Calculated properties

Task: estimate the DFT (LDA) result for hexagonal delafossite ScCuO2 (+2% uniaxial strain parallel to [0001]).
Answer: mean electronic dielectric constant ε∞ 6.052, long-wavelength refractive index n∞ averaged over polarisation directions 2.460 and birefringence Δn (ne − no) -0.134

Q: What does DFT-HSE06 give for Mg6AlSn (P4/mmm)?
A: The density of states within about 0.2 eV of the Fermi energy is 0.348 states/eV per atom.

Q: What does MACE-MPA-0 (machine-learned potential) give for Sc2PbSb (R-3m)?
A: The C44 is 41.07 GPa, the polycrystalline Poisson's ratio ν (Hill average) is 0.328, the longitudinal sound velocity vl (polycrystalline) is 3.617 km s⁻¹, the speed of sound (shear waves, polycrystal) is 1.829 km s⁻¹ and the elastic Debye temperature θD is 206.0 K.

Q: What does DFT-PBEsol give for Ca2Pt3Cu (R-3m)?
A: The C33 is 212.6 GPa, the C44 is 44.02 GPa, the unscreened plasma energy averaged over polarisation directions is 4.327 eV, the basal-plane Drude plasma energy ħω_p is 4.406 eV, the Drude plasma frequency for light polarized along c is 4.163 eV and the orientationally averaged ρλ figure of merit is 13.54 10⁻¹⁶ Ω m².

Q: What does MACE-MPA-0+D3(BJ) (machine-learned potential) give for BeCd3Te3Se (R3m)?
A: The shear modulus (VRH average) is 14.24 GPa, the Young's modulus E in the Hill approximation is 38.84 GPa, the maximum zone-centre vibrational frequency of the computational cell is 428.1 cm^-1, the formation energy referenced to the P-43m phases of BeCd3Se4 and BeCd3Te4 is 11.82 meV/atom, the polycrystalline Poisson's ratio ν (Hill average) is 0.364 and the longitudinal sound velocity vl (polycrystalline) is 3.428 km s⁻¹.

Q: What does mBJ give for ZrPtGe (F-43m)?
A: The hole effective mass (harmonic mean over directions) is 0.396 m_e.

Q: What does HSEsol+SOC give for Ti3ZrC2As2 (P3m1)?
A: The calculated VBM–CBM gap is 0.00 eV.

Q: What does r2SCAN+rVV10 give for Hf3PtS3Se5 (P3m1)?
A: The me* is 0.58 m_e.